Calculated properties

DFT-PBEsol run on (100) PtNiGeSi surface (space group Pmn2₁, #31), slab thickness = 8.7 Å finished: mean nearest-neighbour (NN) spacing = 2.344 Å, z_max − z_min of the slab's atomic positions = 7.306 Å, shortest nearest-neighbor distance = 2.215 Å
DFT-PBEsol run on TiCrC2 (space group R-3m), (11-20) surface, 7.3 Å film (remark: doubtful) finished: mean nearest-neighbour (NN) spacing = 1.964 Å, z_max − z_min of the slab's atomic positions = 6.011 Å, shortest nearest-neighbor distance = 1.850 Å
DFT-PBEsol run on (112̄0) GaAlPSb surface (space group P3m1, #156), slab thickness = 8.2 Å finished: mean nearest-neighbour (NN) spacing = 2.416 Å, z_max − z_min of the slab's atomic positions = 7.278 Å, shortest nearest-neighbor distance = 2.319 Å
PBE+D3(BJ) run on Janus SnSSe (space group P3m1, #156), two-dimensional crystal, 3 ML finished: mean nearest-neighbour (NN) spacing = 2.642 Å, geometric thickness (center to center of the outermost atoms) = 14.96 Å, average spacing between neighboring layers = 5.942 Å
DFT-PBE run on (010) WMo surface (space group Cmmm, #65), slab thickness = 6.7 Å finished: mean nearest-neighbour (NN) spacing = 2.682 Å, z_max − z_min of the slab's atomic positions = 4.336 Å, shortest nearest-neighbor distance = 2.680 Å
DFT-PBE run on (100) BaSrHfZrO₆ surface (space group I4̄, #82), slab thickness = 5.9 Å finished: mean nearest-neighbour (NN) spacing = 2.112 Å, z_max − z_min of the slab's atomic positions = 4.806 Å, shortest nearest-neighbor distance = 1.927 Å
DFT (LDA) run on (110) WMoSi₄ surface (space group P4/mmm, #123), slab thickness = 9.0 Å finished: mean nearest-neighbour (NN) spacing = 2.513 Å, z_max − z_min of the slab's atomic positions = 6.849 Å, shortest nearest-neighbor distance = 2.484 Å
DFT-PBEsol run on trisilicon tetranitride, (0001) slab, approx. thickness 7 Å, Sb instead of the outermost N finished: mean nearest-neighbour (NN) spacing = 1.794 Å, geometric thickness (center to center of the outermost atoms) = 8.591 Å, substituent–host NN distance in the slab = 2.906 Å
DFT-PBE run on TaNb2C3 (space group Immm), (010) surface, 9.0 Å film finished: mean nearest-neighbour (NN) spacing = 2.141 Å, z_max − z_min of the slab's atomic positions = 6.809 Å, shortest nearest-neighbor distance = 2.050 Å
DFT-PBEsol run on NiB (space group Cmcm), (001) surface, 10.4 Å film finished: mean nearest-neighbour (NN) spacing = 1.928 Å, z_max − z_min of the slab's atomic positions = 8.825 Å, shortest nearest-neighbor distance = 1.786 Å
DFT-PBE run on (001) AgCuSn surface (space group I4/mmm, #139), slab thickness = 6.4 Å finished: mean nearest-neighbour (NN) spacing = 2.725 Å, z_max − z_min of the slab's atomic positions = 3.599 Å, shortest nearest-neighbor distance = 2.699 Å
DFT-PBE run on Hg2ZnS2Se (space group P3m1), (11-20) surface, 6.2 Å film finished: mean nearest-neighbour (NN) spacing = 2.453 Å, z_max − z_min of the slab's atomic positions = 4.805 Å, shortest nearest-neighbor distance = 2.312 Å
DFT-PBEsol run on (100) IrCo₂Pt surface (space group I4̄m2, #119), slab thickness = 3.7 Å finished: mean nearest-neighbour (NN) spacing = 2.440 Å, z_max − z_min of the slab's atomic positions = 2.102 Å, shortest nearest-neighbor distance = 2.398 Å
DFT-r2SCAN run on (010) MnP-type nickel monogermanide surface, slab thickness = 5.2 Å finished: mean nearest-neighbour (NN) spacing = 2.304 Å, z_max − z_min of the slab's atomic positions = 3.325 Å, shortest nearest-neighbor distance = 2.300 Å
DFT-PBEsol run on (100) Re₂SiGe surface (space group P2₁, #4), slab thickness = 4.8 Å finished: mean nearest-neighbour (NN) spacing = 2.446 Å, z_max − z_min of the slab's atomic positions = 3.608 Å, shortest nearest-neighbor distance = 2.372 Å
DFT-PBE run on (101̄0) wurtzite gallium monophosphide surface (space group P6₃mc, #186), slab thickness = 6.7 Å finished: mean nearest-neighbour (NN) spacing = 2.324 Å, z_max − z_min of the slab's atomic positions = 4.956 Å, shortest nearest-neighbor distance = 2.284 Å
DFT-PBE run on (112̄0) Ni2In-type MnNiGe surface, slab thickness = 8.2 Å finished: mean nearest-neighbour (NN) spacing = 2.442 Å, z_max − z_min of the slab's atomic positions = 6.421 Å, shortest nearest-neighbor distance = 2.321 Å
DFT-PBEsol run on PbCdTe2 (space group R-3m), (11-20) surface, 6.6 Å film finished: mean nearest-neighbour (NN) spacing = 2.916 Å, z_max − z_min of the slab's atomic positions = 4.569 Å, shortest nearest-neighbor distance = 2.803 Å
DFT-PBEsol run on (112̄0) O3-lithium cobaltate surface, slab thickness = 4.2 Å finished: mean nearest-neighbour (NN) spacing = 1.868 Å, z_max − z_min of the slab's atomic positions = 2.803 Å, shortest nearest-neighbor distance = 1.793 Å
PBE+D3(BJ) run on VSnSe₄ (space group P2/m, #10), two-dimensional crystal, 2 ML finished: mean nearest-neighbour (NN) spacing = 2.531 Å, geometric thickness (center to center of the outermost atoms) = 8.994 Å, average spacing between neighboring layers = 5.835 Å
DFT-PBEsol run on L10 NiFe (space group P4/mmm), (110) surface, 3.5 Å film finished: mean nearest-neighbour (NN) spacing = 2.388 Å, z_max − z_min of the slab's atomic positions = 1.677 Å, shortest nearest-neighbor distance = 2.370 Å
DFT-PBE run on AuCu, (110) film, about 10 Å thick, with Zn for the outermost Au finished: mean nearest-neighbour (NN) spacing = 2.649 Å, geometric thickness (center to center of the outermost atoms) = 7.817 Å, substituent–host NN distance in the slab = 2.631 Å
PBE+D3(BJ) run on tantalum(IV) selenide (space group P6₃/mmc, #194), two-dimensional crystal, 1L nanosheet finished: mean nearest-neighbour (NN) spacing = 2.600 Å, geometric thickness (center to center of the outermost atoms) = 3.361 Å, lattice parameter a = 3.437 Å
DFT-PBEsol run on (010) CoNiGeSi surface (space group Pmc2₁, #26), slab thickness = 11.7 Å finished: mean nearest-neighbour (NN) spacing = 2.265 Å, z_max − z_min of the slab's atomic positions = 10.34 Å, shortest nearest-neighbor distance = 2.218 Å
DFT-PBEsol run on zirconium disilicide, (110) slab, approx. thickness 7 Å, Ta instead of the outermost Zr finished: mean nearest-neighbour (NN) spacing = 2.501 Å, geometric thickness (center to center of the outermost atoms) = 5.620 Å, substituent–host NN distance in the slab = 2.495 Å
DFT-PBEsol run on (001) RuNiSi₂ surface (space group P2₁, #4), slab thickness = 13.7 Å finished: mean nearest-neighbour (NN) spacing = 2.358 Å, z_max − z_min of the slab's atomic positions = 12.11 Å, shortest nearest-neighbor distance = 2.327 Å
DFT-PBE run on (010) CoNiGe₂ surface (space group Pmc2₁, #26), slab thickness = 11.9 Å finished: mean nearest-neighbour (NN) spacing = 2.330 Å, z_max − z_min of the slab's atomic positions = 10.49 Å, shortest nearest-neighbor distance = 2.296 Å
DFT-PBE run on (101̄0) magnesium telluride surface (space group P6₃mc, #186), slab thickness = 8.0 Å finished: mean nearest-neighbour (NN) spacing = 2.765 Å, z_max − z_min of the slab's atomic positions = 7.353 Å, shortest nearest-neighbor distance = 2.691 Å
DFT-PBE run on BaCa₃Bi₄S₈F₄, two-dimensional crystal finished: mean nearest-neighbour (NN) spacing = 2.529 Å, geometric thickness (center to center of the outermost atoms) = 11.32 Å, lattice parameter a = 5.660 Å, average nearest-neighbor distance around Ca (CN = 4) = 2.376 Å, average nearest-neighbor distance around Ba (CN = 4) = 2.655 Å
DFT-PBEsol run on (112̄0) alpha-germanium(II) telluride surface, slab thickness = 22.9 Å finished: mean nearest-neighbour (NN) spacing = 2.773 Å, z_max − z_min of the slab's atomic positions = 20.86 Å, shortest nearest-neighbor distance = 2.739 Å
DFT-r2SCAN run on (010) CaZn₃O₄ surface (space group Amm2, #38), slab thickness = 7.8 Å (remark: doubtful: the cell's symmetry or starting geometry may have kept it from a lower structure) finished: mean nearest-neighbour (NN) spacing = 1.921 Å, z_max − z_min of the slab's atomic positions = 6.884 Å, shortest nearest-neighbor distance = 1.857 Å
DFT-PBEsol run on (100) SrCuNiAs₂ surface (space group I4̄m2, #119), slab thickness = 8.3 Å finished: mean nearest-neighbour (NN) spacing = 2.486 Å, z_max − z_min of the slab's atomic positions = 6.743 Å, shortest nearest-neighbor distance = 2.276 Å